Crystal  Symmetry  Case  Functional  Remark  Result
SiH3Cl adsorbed on Si-terminated tetragonal MoSi2(112) precovered with 9.7 CO per nm²  -  1.24 nm² cell  r2SCAN+rVV10//rev-vdW-DF2  the same calculation in rev-vdW-DF2 missed its lab check on clean surfaces; the surface itself rearranges; the layer rearranges into a lower form than its reference; an adsorbed state may be short-lived; the layer has a lower arrangement that the search missed; may include a further rebuilding of the surface  Ead (negative = bound) -0.34 eV; coverage-induced change in adsorption energy from the clean surface (positive if weaker) 0.01 eV
F diffusion along the Σ5(310)[001] STGB in fcc Cu  -  -  RPBE  the same calculation in r2SCAN missed its lab check  ΔE_seg (reference: most stable solute site in bulk Cu, negative = segregation favored) -0.94 eV
amorphous HfSiO4  -  reaction Hf-O + CH3OH → Hf-OCH3 + H-O of one molecule with one Hf-O bond, at one 2 Å bond picked for a low transition state, with the attacked Hf bonded to 6 O, and the leaving O to 1 Si and 1 Hf at an angle of 164° to the bond  PBE0-D3(BJ) on r2SCAN+rVV10 geometries  barely checked against measurements; a learned potential made the glass; other bonds change too; probably about 0.2 eV too low, to judge by coupled cluster on molecules; the search is unsure in glasses with a metal  energy of the transition state with respect to the separated reactants (free molecule and glass) -0.56 eV
4H-SiC  P63mc  Mg on Si's site, 4H polytype, charge -1, nearly C3v symmetry, local vibrational mode: the 3rd highest of 4, mostly of atoms other than the defect's Mg, in a phonon gap  DFT (r2SCAN)  its lab check passed, but had no case like this  vibrational frequency in the harmonic approximation 683 1/cm; harmonic mode frequency ω (96-site supercell, Brillouin zone sampled at one point) 709 1/cm; vibrational frequency in the harmonic approximation with magnesium-26 rather than magnesium-24 in the defect center 682 1/cm; ω_harm (one ¹²C → ¹³C, 2.09 Å from defect Mg) 668 1/cm
a-GaZnO (Ga:Zn = 2:1)  -  Ga atom (bonded to 4 O; 3.53 Å from the defect) at interstitial H (charge +1; as a hydroxyl; nearest metals Ga at 2.3 Å, Zn at 2.4 Å, Ga at 2.5 Å, Ga at 2.5 Å and Zn at 2.6 Å)  HSE06 on r2SCAN geometries  such values missed their lab check; a learned potential made the glass  ⁷¹Ga QCC (C_Q) 12.5 MHz
cubic diamond (carbon)  -  substitutional Se dopant, charge -1, spin 1/2, about Cs symmetry, nucleus: C with 4 C at 1.52 to 1.56 Å, 2.54 Å from the atom with the most spin  PBEsol on HSE06 geometries  this charge is never the stable one; probably depends on the cell's size  isotropic HFCC for ¹³C 38.0 MHz; b(¹³C) (where A∥ = a + 2b) 0.50 MHz; local spin population from Voronoi analysis 0.013 electrons
hexagonal AlN (P63mc) with Te substituting for 2.78% of the N atoms (1.3×10²¹ cm⁻³)  -  neutral-dopant supercell, cell held at the pristine r2SCAN lattice, mirror-only site symmetry, spin-orbit coupling omitted  HSE06 on r2SCAN geometries  not checked against measurements  energy shift upon doping of the lowest majority-spin level of the split conduction band minimum -1.764 eV; spectral weight of the lowest level arising from conduction-band-edge splitting in the majority-spin channel 13 %; shift ΔE of the second-lowest CBM-derived majority-spin level upon doping -0.011 eV; spectral weight of level 2 (second-lowest in energy) of the split conduction band edge, majority spin 66 %; shift upon doping of the third-lowest split CB-edge level, spin-majority 0.839 eV; majority-spin spectral weight of the third-lowest split conduction-band-edge level 7 %
gas-phase reaction Co(Me-amd)2 → Co(Me-amd) + Me-amd  -  Me-amd: N,N'-dimethylacetamidinato  a collision-limit estimate on PBE0-D3(BJ)  not checked against measurements; a ground state's spin is unsure  common logarithm of an upper bound on the high-pressure-limit rate constant in s⁻¹ at 200 °C -23.4; common logarithm of an upper bound on the high-pressure-limit rate constant in s⁻¹ at 300 °C -15.8; common logarithm of an upper bound on the high-pressure-limit rate constant in s⁻¹ at 400 °C -10.4
the reaction H2O2* → OOH* + H* on Ir(111) precovered with 3.1 acac per nm²  -  1.61 nm² cell, acac: acetylacetonate  optB88-vdW//rev-vdW-DF2  the same calculation in rev-vdW-DF2 missed its lab check on clean surfaces' barriers; the layer has a lower arrangement that the search missed; the search may have missed a lower arrangement of the layer; any barrier to entering the layer is left out  TS energy vs. gas-phase reactant 0.02 eV
a-GaZnO (Ga:Zn = 1:2)  -  Zn atom (neighbours O at 1.92, 1.94, 1.99 and 2.05 Å; nearest metal Zn at 2.72 Å; 4.99 Å from the defect) at an O vacancy holding one H (charge 0; as H on metal; the missing O was bonded to 1 Ga and 3 Zn; nearest metals Ga at 1.7 Å, Zn at 2.0 Å, Zn at 2.8 Å, Zn at 3.1 Å and Ga at 3.5 Å)  DFT (r2SCAN)  not checked against measurements; a learned potential made the glass; the structure isn't a minimum in HSE06; it may ionize in a larger cell; the isotropic part lacks core polarization; this form is never the stable one in HSE06  ⁶⁷Zn Fermi contact coupling constant 20.5 MHz; ⁶⁷Zn HFC tensor principal value of least magnitude 20.1 MHz; ⁶⁷Zn hyperfine principal value (intermediate in magnitude) 20.3 MHz; largest-magnitude principal value of the ⁶⁷Zn hyperfine tensor 21.2 MHz
the aqueous oxidation of the Ge-Ge bond of GeH2(GeH3)-GeH3 (a cluster model of germanium) by peracetic acid with HF  -  3 further explicit waters, etchant at 1 mol/L, its parts already together, one-step oxidation  r2SCAN-D4/SMD//B3LYP-D4  this method missed its lab check  free energy of the pre-reaction complex with respect to the isolated reactants at 25 °C 23.5 kJ mol⁻¹
amorphous multicomponent oxide with In, Ga and Zn cations in a mole ratio of 2:1:2  -  O atom (bonded to 2 In, 1 Ga and 1 Zn; 3.43 Å from the defect) at interstitial H (charge +1; as a hydroxyl; nearest metals Ga at 2.5 Å, Ga at 2.5 Å, Zn at 2.6 Å, In at 2.7 Å and In at 2.7 Å)  LAK on r2SCAN geometries  such values missed their lab check; a learned potential made the glass; includes a lasting rearrangement of the glass  ¹⁷O quadrupolar coupling constant C_Q -1.73 MHz
titanium  P6_3/mmc  free-standing [10-10] nanowire (d = 1.02 nm), temperature 300 K, axial current flow, 24 atoms in the 1D unit cell  DFT (r2SCAN)  not checked against measurements; magnetic here, unlike the bulk, perhaps spuriously; a lower magnetic state may have been missed  ballistic conductance Gb with EF shifted by -0.2 eV 4.82 G₀; ballistic conductance Gb with EF shifted by -0.1 eV 3.37 G₀; ballistic conductance Gb with EF shifted by +0.1 eV 2.35 G₀; ballistic conductance Gb with EF shifted by +0.2 eV 2.28 G₀
Au  Fm-3m  free-standing 1.19 nm thick (111) film, 5 atomic layers, with 6.8 Cl atoms/nm² adsorbed in an ordered layer on the top face  RPBE on rescaled r2SCAN geometries  this method missed its lab check on elements' work functions  work function Φ averaged over both faces 5.56 eV
ligand redistribution InH2F(g) + SiH4(g) → InH3(g) + SiH3F(g)  -  -  ωB97M-V//ωB97X-D3(BJ)  -  Eckart tunneling correction factor for the highest transition state at 100 °C 1.1; Eckart tunneling correction factor for the highest transition state at 200 °C 1; Eckart tunneling correction factor for the highest transition state at 300 °C 1; Eckart tunneling correction factor for the highest transition state at 400 °C 1
a-InZnO (In:Zn = 2:1)  -  O atom (bonded to 4 In; 2.99 Å from the defect) at an O vacancy holding two H (charge +2; as one H on metal and a hydroxyl; the missing O was bonded to 3 In and 1 Zn; nearest metals In at 2.1 Å, In at 2.1 Å, In at 2.6 Å, Zn at 2.9 Å and In at 3.2 Å)  HSE06 on r2SCAN geometries  such values missed their lab check; a learned potential made the glass  ¹⁷O quadrupolar coupling constant C_Q 1.83 MHz
a-HfO2 (6.7 OH/nm²)  -  surface O atom (bonded to 3 Hf, and to Hf of the adsorbate; 2.7 Å below the adsorbate-free surface's top heavy atom) beside the adsorbed product of the step O-Hf(NEtMe)3* + H2O → O-Hf(NEtMe)2(OH)* + HNEtMe (earlier: Hf(NEtMe)4 binds at O-H and loses NEtMe as HNEtMe), coverage 0.84 × 10¹⁴ cm⁻²  PBEsol ΔSCF on r2SCAN+rVV10 geometries  its lab check passed, but had no case like this; one small patch, and a learned potential made the glass; the product may have lower forms  O 1s BE (vs. E_vac of the adsorbate-free surface, one-point calibration to experiment) 535.01 eV; XPS chemical shift of O 1s from the substrate component 0.50 eV
Si DB (back bonds: 2 Si, 1 O) + S near the HfO2/Si(001) interface  -  in the silicon, 0.5 Å away from interface 1 with HfO2, top (001) face  hybrid DFT (HSE06)  one site in one model; shallow levels aren't counted; a lower structure may be missing; the passivant also bonds to other atoms; the defect moves or rebonds away from this site  thermodynamically stable charge state with the Fermi level at the Si valence band maximum 1 e; stable charge q with the Fermi energy at the bottom of the Si conduction band -1 e
Hf(NEtMe)4 adsorbed on Si0.5Ge0.5(100), with OH on each dimer's Si and H on its Ge, on alternate sides of the row  -  coverage 0.41 per nm², reacted: HfC12H33N4 (with H from the surface, on O)  ωB97M-V//r2SCAN+rVV10  not checked against measurements; one random arrangement of the alloy; other products may be lower  energy change on reactive adsorption of the gas-phase molecule (negative if exothermic) -2.47 eV
reaction Rh(acac)(cod)* → Rh(cyclo[CCH2CH2CHCHCH2CH2CH])(acac)* + H* on Rh(211) precovered with 7.9 NH per nm²  -  1.78 nm² cell, acac: acetylacetonate, cod: 1,5-cyclooctadiene  harmonic transition-state theory on r2SCAN+rVV10//rev-vdW-DF2  the same calculation in rev-vdW-DF2 missed its lab check on clean surfaces' barriers; the surface itself rearranges; the layer rearranges into a higher form than its reference, and a lower one may exist; the slab's lower magnetic state isn't used; may be too fast, as any rise to the separated fragments isn't counted  log10 of the forward rate coefficient in s⁻¹ at 200 °C 2.8; log10 of the forward rate coefficient in s⁻¹ at 300 °C 4.6; log10 of the forward rate coefficient in s⁻¹ at 400 °C 5.8
rutile stannic oxide  P4_2/mnm  Cd replacing Sn, ground-state configuration in each charge state  hybrid DFT (HSE06)  the supercell may bias an open shell's anisotropy; not checked against measurements  formation energy sensitivity to equibiaxial tensile strain in the (001) plane for the defect with charge 0, ∂E_form/∂ε -40 meV/%; strain coefficient of the formation energy for uniaxial stress along [100], tension positive, charge state q = 0 -8 meV/%
wet-etch step in which liquid water breaks the Si-H bond of the silicon model cluster Si(SiH3)3-H  -  adduct-free direct route in pure H₂O, 6 explicit waters in addition to the reactants  ωB97M-V/SMD//B3LYP-D4  this method missed its lab check; the change with temperature is unreliable  Gibbs free energy barrier at 80 °C (largest rise from the reactants or any preceding minimum) 151.2 kJ mol⁻¹; log10 of the per-bond transition state theory rate in s⁻¹ at 80 °C in pure H2O -9.5; Gibbs free energy barrier at 160 °C (largest rise from the reactants or any preceding minimum) 165.3 kJ mol⁻¹; log10 of the per-bond transition state theory rate in s⁻¹ at 160 °C in pure H2O -7.0
alpha-aluminium oxide  R-3c  Ge replacing Al adjacent to F replacing O, charge -1, spin 1/2, about C1 symmetry, nucleus: Ge with 2 O at 1.94 to 1.95 Å, part of the defect and with the most spin  r2SCAN on HSE06 geometries  this charge is never the stable one; the isotropic part lacks core polarization  isotropic hyperfine coupling A_iso of the ⁷³Ge nucleus -4.97 MHz; ⁷³Ge anisotropic hf coupling A_aniso (A∥ = A_iso + 2A_aniso) -46.0 MHz
β-trisilicon tetranitride  P6_3/m  Rh at an interstitial site, charge -2, spin 1/2, about C3h symmetry, nucleus: Rh with 3 Si at 2.45 to 2.47 Å and 3 N at 2.55 to 2.58 Å, part of the defect and with the most spin  r2SCAN on HSE06 geometries  transition-metal guests' couplings missed their lab check; this charge is never the stable one; the orbital term is left out, and may be large  anisotropic ¹⁰³Rh hyperfine constant b (A∥ = a + 2b) 1.47 MHz